Calculated properties

| Formula | Symmetry | measured | Theory | Result |
|---|---|---|---|---|
| NiO2 | C2/m, no. 12 | - | DFT (r2SCAN) | theoretical density 5.70 g cm⁻³; cohesive energy of the solid 4.27 eV/atom |
| LiMgPdSi | F-43m, no. 216 | - | DFT (r2SCAN) | theoretical density 4.84 g cm⁻³; cohesive energy of the solid 3.53 eV/atom; density of states at the Fermi energy 0.274 per eV per atom |
| PtO | P42/mmc | density = 14.1 g/cm³ | DFT (r2SCAN) | theoretical density 13.50 g cm⁻³; E_compound − E_competing phases 99 meV atom⁻¹; density of states at the Fermi energy 0.18 per eV per atom |
| Sm7Mo7O30 | P-1, no. 2 | - | r2SCAN+U | theoretical density 6.49 g cm⁻³; E_compound − E_competing phases 79 meV atom⁻¹ |
| NdCrSe3 | Pnma, no. 62 | - | DFT (r2SCAN) | theoretical density 6.53 g cm⁻³; E_compound − E_competing phases 0 meV atom⁻¹ |
| MnFeRh2 | P4/mmm, no. 123 | - | DFT (r2SCAN) | theoretical density 9.51 g cm⁻³; E_compound − E_competing phases -7 meV atom⁻¹; cohesive energy of the solid 5.05 eV/atom; density of states at the Fermi energy 0.24 per eV per atom |
| HfNb2Cu | P4/nmm, no. 129 | - | DFT (r2SCAN) | theoretical density 10.24 g cm⁻³; E_compound − E_competing phases 30 meV atom⁻¹; cohesive energy of the solid 5.84 eV/atom; density of states at the Fermi energy 1.07 per eV per atom |
| Li4CoH4 | I4/m, no. 87 | - | DFT (r2SCAN) | theoretical density 2.04 g cm⁻³; E_compound − E_competing phases 117 meV atom⁻¹; cohesive energy of the solid 2.56 eV/atom; density of states at the Fermi energy 0.08 per eV per atom |
| Zr2O | Pnnm | - | DFT (r2SCAN) | theoretical density 6.92 g cm⁻³; E_compound − E_competing phases 24 meV atom⁻¹; cohesive energy of the solid 6.69 eV/atom; density of states at the Fermi energy 0.39 per eV per atom |
| Sc2IrPt | Fm-3m | - | DFT (r2SCAN) | theoretical density 11.55 g cm⁻³; E_compound − E_competing phases 35 meV atom⁻¹; cohesive energy of the solid 6.40 eV/atom; density of states at the Fermi energy 0.50 per eV per atom |
| Fe2O3 | C2/c, no. 15 | Fe2O3 (hematite, R-3c): density = 5.2 g/cm³ (298 K) | r2SCAN+U | theoretical density 4.79 g cm⁻³; E_compound − E_competing phases 46 meV atom⁻¹ |
| Re2B | P63/mmc | - | optB86b-vdW | theoretical density 17.64 g cm⁻³; E_compound − E_competing phases 39 meV atom⁻¹; density of states at the Fermi energy 0.55 per eV per atom |
| RaThHg2Pb2 | P-6m2, no. 187 | - | DFT (PBEsol) | theoretical density 11.06 g cm⁻³; density of states at the Fermi energy 0.15 per eV per atom |
| Ra8Hg4Sn3Bi | Pm-3m, no. 221 | - | DFT (PBEsol) | theoretical density 8.54 g cm⁻³; density of states at the Fermi energy 0.39 per eV per atom |
| HfFe | Pm-3m, no. 221 | - | DFT (r2SCAN) | theoretical density 12.73 g cm⁻³; E_compound − E_competing phases 56 meV atom⁻¹; cohesive energy of the solid 5.69 eV/atom; density of states at the Fermi energy 0.35 per eV per atom |
| NF3 | P63 | - | r2SCAN+rVV10 | theoretical density 2.18 g cm⁻³; E_compound − E_competing phases -486 meV atom⁻¹; cohesive energy of the solid 2.40 eV/atom |
| MgSbSiF9 | R3c, no. 161 | - | r2SCAN+rVV10 | theoretical density 3.80 g cm⁻³; cohesive energy of the solid 4.69 eV/atom |
| Zn2AuInTe4 | I-42m, no. 121 | - | DFT (r2SCAN) | theoretical density 6.41 g cm⁻³; E_compound − E_competing phases 30 meV atom⁻¹; cohesive energy of the solid 2.65 eV/atom |
| Ac4AsS3 | Cmmm, no. 65 | - | DFT (r2SCAN) | theoretical density 7.56 g cm⁻³; E_compound − E_competing phases 1 meV atom⁻¹; cohesive energy of the solid 5.41 eV/atom; density of states at the Fermi energy 0.40 per eV per atom |
| MoRuB4 | Pmma, no. 51 | - | DFT (r2SCAN) | theoretical density 7.29 g cm⁻³; E_compound − E_competing phases 7 meV atom⁻¹; cohesive energy of the solid 6.49 eV/atom; density of states at the Fermi energy 0.17 per eV per atom |
| CoAl5Te3O18 | C2/m, no. 12 | - | DFT (r2SCAN) | theoretical density 5.53 g cm⁻³; E_compound − E_competing phases 0 meV atom⁻¹; cohesive energy of the solid 5.17 eV/atom |
| Mn7FeNO17 | P1 | - | r2SCAN+U | theoretical density 4.37 g cm⁻³; E_compound − E_competing phases 28 meV atom⁻¹ |
| NdN | Fm-3m | density = 7.69 g/cm³ | DFT (r2SCAN) | theoretical density 7.67 g cm⁻³; E_compound − E_competing phases -257 meV atom⁻¹ |
| Ta3V2CrC | Fd-3m | - | DFT (r2SCAN) | theoretical density 12.02 g cm⁻³; cohesive energy of the solid 6.64 eV/atom; density of states at the Fermi energy 0.96 per eV per atom |
| PdGeS3 | C2/m, no. 12 | PdGeS3 (monoclinic): density = 4.298 g/cm³ (X-ray density) | rev-vdW-DF2 | theoretical density 4.24 g cm⁻³; E_compound − E_competing phases -5 meV atom⁻¹ |
| NaCl-type InAs | - | InAs (F-43m): density = 5.67 g/cm³; InAs (zinc blende, F-43m): cohesive energy = 549 kJ/mol | DFT (r2SCAN) | theoretical density 6.86 g cm⁻³; E_compound − E_competing phases 241 meV atom⁻¹; cohesive energy of the solid 2.78 eV/atom; density of states at the Fermi energy 0.58 per eV per atom |
| BaGaSi5 | Pnma, no. 62 | - | DFT (PBEsol) | theoretical density 4.08 g cm⁻³; E_compound − E_competing phases 10 meV atom⁻¹; density of states at the Fermi energy 0.15 per eV per atom |
| Hg2TeI2 | P212121 | - | r2SCAN+rVV10 | theoretical density 6.66 g cm⁻³; E_compound − E_competing phases 43 meV atom⁻¹; cohesive energy of the solid 1.64 eV/atom |
| YB4 | P4/mbm, no. 127 | density = 4.29 g/cm³ (UB4 type, single crystal, grown in Al flux) | DFT (r2SCAN) | theoretical density 4.33 g cm⁻³; E_compound − E_competing phases -115 meV atom⁻¹; cohesive energy of the solid 6.44 eV/atom; density of states at the Fermi energy 0.10 per eV per atom |
| NiGa4Al5 | P4/mmm, no. 123 | - | DFT (r2SCAN) | theoretical density 5.07 g cm⁻³; E_compound − E_competing phases 129 meV atom⁻¹; cohesive energy of the solid 3.44 eV/atom; density of states at the Fermi energy 0.36 per eV per atom |
| MgPd2Sn | Fm-3m | - | DFT (r2SCAN) | theoretical density 8.85 g cm⁻³; E_compound − E_competing phases -21 meV atom⁻¹; cohesive energy of the solid 3.95 eV/atom; density of states at the Fermi energy 0.34 per eV per atom |
| Ta5W4B2 | P4/mbm, no. 127 | - | DFT (r2SCAN) | theoretical density 16.86 g cm⁻³; E_compound − E_competing phases 178 meV atom⁻¹; cohesive energy of the solid 7.86 eV/atom; density of states at the Fermi energy 0.41 per eV per atom |